r2SCAN on r2SCAN+rVV10 geometries predicts that a surface Ru atom (bonded to 9 Ru, and to Al of the adsorbate; level with the adsorbate-free surface's top heavy atom; one of 2 alike) beside reacted AlHMe2 (split into CH4Al (on Ru) and CH3 (on Ru)) on bare (0001)-oriented ruthenium surface (at a coverage of 0.99/nm²) (remark: other products may be lower) has a ground-state q$_{Bader}$(Ru) of -0.39 e and a QTAIM charge of Ru in the presence of the core hole, including the hole's charge of -0.60 e.